DFT results

elementary step CCCCC* → CCCC* + C* on CoSi2(111) with Si termination by rev-vdW-DF2 (remark: the surface itself rearranges; the barrier may be far too high, as the path may not begin at the reactant's lowest pose) => C–C distance at the transition state (breaking bond) 2.32 Å, magnitude of the imaginary frequency at the transition state in the rigid-slab approximation 290 1/cm, net adsorbate charge at the transition state from Bader analysis -4.62 e, ΔE_ZPE‡ for the forward reaction -0.05 eV
transformation of the adsorbed CCCH2CCHCHCHCH ring into CH2CCHCHCHCHCC* at the Si-terminated PtSi(011) surface (axes chosen so that b < a < c) by rev-vdW-DF2 => C–C distance at the transition state (breaking bond) 2.19 Å, magnitude of the imaginary frequency at the transition state in the rigid-slab approximation 316 1/cm, net adsorbate charge at the transition state from Bader analysis -1.34 e, ΔE_ZPE‡ for the forward reaction -0.05 eV
CH3C(C)(CH2)NH2* → CH3C(C)NH2* + CH2* on Co(0001) by rev-vdW-DF2 => C–C distance at the transition state (breaking bond) 2.03 Å, magnitude of the imaginary frequency at the transition state in the rigid-slab approximation 276 1/cm, net adsorbate charge at the transition state from Bader analysis -0.88 e, ΔE_ZPE‡ for the forward reaction -0.07 eV
C2H5* → CH3* + CH2* on Ni(111) by rev-vdW-DF2 => C–C distance at the transition state (breaking bond) 2.08 Å, magnitude of the imaginary frequency at the transition state in the rigid-slab approximation 388 1/cm, net adsorbate charge at the transition state from Bader analysis -0.36 e, ΔE_ZPE‡ for the forward reaction -0.11 eV
C2H5* dissociation into CH3* and CH2* on the Al-terminated θ-CuAl2(001) surface by rev-vdW-DF2 => C–C distance at the transition state (breaking bond) 2.18 Å, magnitude of the imaginary frequency at the transition state in the rigid-slab approximation 541 1/cm, net adsorbate charge at the transition state from Bader analysis -1.26 e, ΔE_ZPE‡ for the forward reaction -0.13 eV
the reaction C2H4* → 2 CH2* on Si-terminated TiSi(210) (axes b < c < a) by rev-vdW-DF2 => C–C distance at the transition state (breaking bond) 2.06 Å, magnitude of the imaginary frequency at the transition state in the rigid-slab approximation 476 1/cm, net adsorbate charge at the transition state from Bader analysis -1.36 e, ΔE_ZPE‡ for the forward reaction -0.08 eV
elementary step C2H5* → CH3* + CH2* on RhAl(110) with mixed Al/Rh termination by rev-vdW-DF2 => C–C distance at the transition state (breaking bond) 2.04 Å, magnitude of the imaginary frequency at the transition state in the rigid-slab approximation 487 1/cm, net adsorbate charge at the transition state from Bader analysis -0.53 e, ΔE_ZPE‡ for the forward reaction -0.09 eV
C2H5* → CH3* + CH2* on W(110) by rev-vdW-DF2 => C–C distance at the transition state (breaking bond) 2.11 Å, magnitude of the imaginary frequency at the transition state in the rigid-slab approximation 620 1/cm, net adsorbate charge at the transition state from Bader analysis -0.77 e, ΔE_ZPE‡ for the forward reaction -0.12 eV
the reaction CH2C* → CH2* + C* on Ru(10-15) by rev-vdW-DF2 => C–C distance at the transition state (breaking bond) 2.25 Å, magnitude of the imaginary frequency at the transition state in the rigid-slab approximation 304 1/cm, net adsorbate charge at the transition state from Bader analysis -0.90 e, ΔE_ZPE‡ for the forward reaction -0.08 eV
cyclo[CCCHCHCHCH]* → CCHCHCHCHC* on Ir(111) by rev-vdW-DF2 => C–C distance at the transition state (breaking bond) 1.85 Å, magnitude of the imaginary frequency at the transition state in the rigid-slab approximation 275 1/cm, net adsorbate charge at the transition state from Bader analysis -0.43 e, ΔE_ZPE‡ for the forward reaction -0.09 eV
ring-to-chain isomerization of adsorbed C6 on Al-terminated Al3Ti(110), chain-C6: a chain of bare carbon atoms, ring-C6: a ring of bare carbon atoms by rev-vdW-DF2 (remark: the surface itself rearranges) => C–C distance at the transition state (breaking bond) 2.18 Å, magnitude of the imaginary frequency at the transition state in the rigid-slab approximation 140 1/cm, net adsorbate charge at the transition state from Bader analysis -5.33 e, ΔE_ZPE‡ for the forward reaction -0.12 eV
cyclo[C(C)CCHCHCH]* → CCHCHCHCC* on Rh(111) by rev-vdW-DF2 => C–C distance at the transition state (breaking bond) 1.94 Å, magnitude of the imaginary frequency at the transition state in the rigid-slab approximation 373 1/cm, net adsorbate charge at the transition state from Bader analysis -0.59 e, ΔE_ZPE‡ for the forward reaction -0.06 eV
the reaction CHCHO* → HCO* + CH* on Mo(110) by rev-vdW-DF2 => C–C distance at the transition state (breaking bond) 1.96 Å, magnitude of the imaginary frequency at the transition state in the rigid-slab approximation 369 1/cm, net adsorbate charge at the transition state from Bader analysis -1.61 e, ΔE_ZPE‡ for the forward reaction -0.09 eV
the reaction CHCHCHCHCHCH* → 2 CHCHCH* on Cu(111) by rev-vdW-DF2 => C–C distance at the transition state (breaking bond) 2.16 Å, magnitude of the imaginary frequency at the transition state in the rigid-slab approximation 171 1/cm, net adsorbate charge at the transition state from Bader analysis -1.34 e, ΔE_ZPE‡ for the forward reaction -0.09 eV
the reaction CH2C(CH2)C(CH)CH* → CH2C(CH2)CCH* + CH* on Ru/Si-terminated CsCl-type RuSi(110) by rev-vdW-DF2 (remark: the surface itself rearranges) => C–C distance at the transition state (breaking bond) 1.95 Å, magnitude of the imaginary frequency at the transition state in the rigid-slab approximation 468 1/cm, net adsorbate charge at the transition state from Bader analysis -2.46 e, ΔE_ZPE‡ for the forward reaction -0.06 eV
reaction CHCHC* → C2H2* + C* on Si-terminated C54-TiSi2(111) by rev-vdW-DF2 (remark: the saddle has no imaginary mode on a rigid slab) => C–C distance at the transition state (breaking bond) 2.97 Å, net adsorbate charge at the transition state from Bader analysis -3.59 e, ΔE_ZPE‡ for the forward reaction -0.07 eV
reaction ring-C6* → chain-C6* on Si-terminated tetragonal MoSi2(112), chain-C6: a chain of bare carbon atoms, ring-C6: a ring of bare carbon atoms by rev-vdW-DF2 (remark: the surface itself rearranges) => C–C distance at the transition state (breaking bond) 2.25 Å, magnitude of the imaginary frequency at the transition state in the rigid-slab approximation 269 1/cm, net adsorbate charge at the transition state from Bader analysis -3.93 e, ΔE_ZPE‡ for the forward reaction -0.07 eV
C2H5* → CH3* + CH2* on Pt(111) by rev-vdW-DF2 => C–C distance at the transition state (breaking bond) 1.91 Å, magnitude of the imaginary frequency at the transition state in the rigid-slab approximation 539 1/cm, net adsorbate charge at the transition state from Bader analysis 0.05 e, ΔE_ZPE‡ for the forward reaction -0.08 eV
the reaction CCCCC* → CCC* + C2* on Al/Ir-terminated IrAl(110) by rev-vdW-DF2 => C–C distance at the transition state (breaking bond) 2.02 Å, magnitude of the imaginary frequency at the transition state in the rigid-slab approximation 475 1/cm, net adsorbate charge at the transition state from Bader analysis -2.18 e, ΔE_ZPE‡ for the forward reaction -0.03 eV
the reaction CCHCHCHCHC* → 2 CHCHC* on Si-terminated Mo3Si(110) by rev-vdW-DF2 => C–C distance at the transition state (breaking bond) 2.10 Å, magnitude of the imaginary frequency at the transition state in the rigid-slab approximation 335 1/cm, net adsorbate charge at the transition state from Bader analysis -3.49 e, ΔE_ZPE‡ for the forward reaction -0.05 eV
reaction CHC* → CH* + C* on Al/Sc-terminated Al3Sc(111) precovered with 13.8 Al per nm², 1.16 nm² cell by rev-vdW-DF2 (remark: the barrier may be too high, as the path starts above the reactants' lowest state) => C–C distance at the transition state (breaking bond) 2.05 Å, magnitude of the imaginary frequency at the transition state in the rigid-slab approximation 372 1/cm, net adsorbate charge at the transition state from Bader analysis -4.08 e, ΔE_ZPE‡ for the forward reaction -0.08 eV
decomposition of surface-bound CCCCC to surface-bound CCC and C2 on aluminum-terminated RuAl(100) by rev-vdW-DF2 => C–C distance at the transition state (breaking bond) 2.32 Å, magnitude of the imaginary frequency at the transition state in the rigid-slab approximation 216 1/cm, net adsorbate charge at the transition state from Bader analysis -4.35 e, ΔE_ZPE‡ for the forward reaction -0.07 eV
surface reaction CCHCHCHCC_ads → CHCHCHC_ads + C2_ads on tetragonal WSi2(112), Si termination by rev-vdW-DF2 => C–C distance at the transition state (breaking bond) 2.12 Å, magnitude of the imaginary frequency at the transition state in the rigid-slab approximation 244 1/cm, net adsorbate charge at the transition state from Bader analysis -4.13 e, ΔE_ZPE‡ for the forward reaction -0.07 eV
elementary step CH2C* → CH2* + C* on NiSi2(111) with Si termination by rev-vdW-DF2 (remark: the surface itself rearranges; a much lower path may exist) => C–C distance at the transition state (breaking bond) 2.22 Å, magnitude of the imaginary frequency at the transition state in the rigid-slab approximation 337 1/cm, net adsorbate charge at the transition state from Bader analysis -2.19 e, ΔE_ZPE‡ for the forward reaction -0.08 eV
chain-C6(ad) → 2 CCC(ad) on the Al termination of Al3Ta(110), chain-C6: a chain of bare carbon atoms by rev-vdW-DF2 => C–C distance at the transition state (breaking bond) 1.93 Å, magnitude of the imaginary frequency at the transition state in the rigid-slab approximation 384 1/cm, net adsorbate charge at the transition state from Bader analysis -5.37 e, ΔE_ZPE‡ for the forward reaction -0.04 eV
decomposition of surface-bound CH2CH to surface-bound CH2 and CH on silicon-terminated TaSi2(10-12) by rev-vdW-DF2 => C–C distance at the transition state (breaking bond) 1.96 Å, magnitude of the imaginary frequency at the transition state in the rigid-slab approximation 367 1/cm, net adsorbate charge at the transition state from Bader analysis -1.85 e, ΔE_ZPE‡ for the forward reaction -0.08 eV
reaction chain-C6* → CCCCC* + C* on Ni-terminated δ-Ni2Si(100) (axes b < a < c), chain-C6: a chain of bare carbon atoms by rev-vdW-DF2 (remark: the barrier may be too low, as DFT didn't follow the whole path) => C–C distance at the transition state (breaking bond) 2.12 Å, magnitude of the imaginary frequency at the transition state in the rigid-slab approximation 179 1/cm, net adsorbate charge at the transition state from Bader analysis -2.45 e, ΔE_ZPE‡ for the forward reaction -0.05 eV
reaction CCCC* → 2 C2* on Al-terminated γ-TiAl(110) by rev-vdW-DF2 => C–C distance at the transition state (breaking bond) 1.88 Å, magnitude of the imaginary frequency at the transition state in the rigid-slab approximation 423 1/cm, net adsorbate charge at the transition state from Bader analysis -4.15 e, ΔE_ZPE‡ for the forward reaction -0.05 eV
the reaction CHCHC* → C2H2* + C* on Ni/Si-terminated NiSi(010) (axes b < a < c) by rev-vdW-DF2 (remark: the barrier may be too low, as DFT didn't follow the whole path) => C–C distance at the transition state (breaking bond) 2.22 Å, magnitude of the imaginary frequency at the transition state in the rigid-slab approximation 173 1/cm, net adsorbate charge at the transition state from Bader analysis -2.60 e, ΔE_ZPE‡ for the forward reaction -0.05 eV
elementary step CH3C(CH3)N* → CH3CN* + CH3* on TiN(100) with mixed N/Ti termination by rev-vdW-DF2 => C–C distance at the transition state (breaking bond) 2.21 Å, magnitude of the imaginary frequency at the transition state in the rigid-slab approximation 555 1/cm, net adsorbate charge at the transition state from Bader analysis -0.61 e, ΔE_ZPE‡ for the forward reaction -0.10 eV